{"compound": "am-InGaZnO4", "system": "O atom (bonded to 3 In; 3.44 Å from the defect) at an O vacancy (charge 0; the missing O was bonded to 3 In and 1 Zn; nearest metals Zn at 1.6 Å, In at 1.6 Å, In at 2.3 Å, In at 2.5 Å and Ga at 3.6 Å)", "method": "r²SCAN", "remark": "not checked against measurements; a learned potential made the glass; with the core hole its sign may differ", "initial-state O 1s binding-energy shift (relative to its element's mean in the defect-free film) [eV]": -0.39, "initial-state O 1s binding-energy shift (relative to the same atom without the defect) [eV]": 0.03}